Calculated properties

non-crystalline Ga2O3, O atom (bonded to 3 Ga; 2.69 Å from the defect) (the lower in shift of 2 such) at an O vacancy holding one H (charge +1; as H on metal; the missing O was bonded to 3 Ga; nearest metals Ga at 2.0 Å, Ga at 2.0 Å, Ga at 2.2 Å, Ga at 3.1 Å and Ga at 3.3 Å) | r²SCAN (remark: not checked against measurements; a learned potential made the glass; without the cell's charged background, about 0.2 eV higher per unit of positive charge; with the core hole its sign may differ) | initial-state oxygen 1s core-electron binding energy minus its mean value in the film without defects 0.08 eV | initial-state contribution to the O 1s binding energy shift, referenced to the same atom with no defect present 0.32 eV
Zn substituting for Si near the a-SiO2/a-InGaZnO4 interface, at a depth of 0.5 Å in amorphous SiO2 from interface 2, 4-fold coordinated by O | r²SCAN (remark: one site in one model; includes a wider rearrangement of the stack; involves a charge at which the stack's own anions bond to each other; not converged with the cell's size; the same calculation in HSE06 missed its lab check) | (0/-1) charge transition level above the VBM of amorphous InGaZnO4 0.12 eV